Computed values

Calculations on a Ti3Zn2O(001) slab in P4_132 (thickness t = 5.1 Å) with r²SCAN yield an electronic density of states near the Fermi level (within about 0.2 eV) of 0.969 states/eV per atom.

With PBEsol+DMFT, we obtain for a thin (001)-oriented layer of Cr2TeO6 (~9 Å thick, outermost O replaced by S) a largest paramagnetic-state d-shell local moment at long times of 2.916 Bohr magnetons and a largest instantaneous d-shell magnetic moment of 3.067 Bohr magnetons.

Calculations on Ca-site Sr in CaPd2Sb in Pnma (1-in-8 replacement) with SevenNet-l3i5 (machine-learned potential) yield a substitutional energy of 0.04 eV.

With BEEF-vdW, we obtain for ScAgGa in P31m an electronic density of states near the Fermi level (within about 0.4 eV) of 0.635 states/eV per atom.

Calculations on CsRb3Li2Sb2 in Pm with PBE0 (remark: doubtful: it includes the strain energy of another functional's geometry) yield an energy relative to the composition-weighted average of Cs2LiSb and Rb2LiSb in their Cmcm forms of 2.404 meV atom⁻¹.

Calculations on the (101) surface of Ta4FeZn in P4/mcc (7.8 Å film) with HSE12 yield an E_vac − EF of 4.37 eV.

With PBEsol, we obtain for a Co2PdNi(100) slab in I-4m2 (thickness t = 3.6 Å) an E_vac − EF of 4.93 eV.

Calculations on RhPd3As8 in R-3 with LDA (remark: doubtful: it includes the strain energy of another functional's geometry) yield a formation energy from the elements of -0.39 eV/atom.

Calculations on a L21 ScPd2Al(110) slab (thickness t = 11.1 Å) with r²SCAN yield a calculated band gap of 0.00 eV.

Calculations on the (11-20) surface of ScCuOS in R-3m (9.0 Å film) with HSE06 yield an IP of 5.58 eV.

Calculations on a Ta2Co6B(111) slab in Fm-3m (thickness t = 4.2 Å) with PBEsol+SOC yield an electronic density of states near the Fermi level (within about 0.2 eV) of 0.955 states/eV per atom, a largest atomic spin magnetic moment of 0.605 Bohr magnetons and a largest magnitude of the atomic orbital moment μL of 0.017 Bohr magnetons.

With PET-OMat-S (machine-learned potential), we obtain for the (100) surface of NaCuF3 in Pnma (5.6 Å film) a surface energy γ of 0.26 J/m².